Simulation summary

Calculations on Sc₂O₂Se in P3̄m1 with LC-ωPBE (remark: without LO-TO splitting) yield a highest zone-center phonon frequency of 537 cm-1. Calculations on CoCu₂Sn₂ in P6̄m2 with HSE12s (remark: without LO-TO splitting) yield a highest zone-center phonon frequency of 260 cm-1. Calculations on ZrZnSn2 in P4/mmm (at 1.5 GPa) with DFT-PBEsol (remark: without LO-TO splitting) yield a highest zone-center phonon frequency of 193 cm-1. With DFT (r2SCAN), we obtain for Mg₂C₃ in Pnnm (applied [001]–[010] shear of +4.5%) (remark: without LO-TO splitting) a highest zone-center phonon frequency of 1753 cm-1.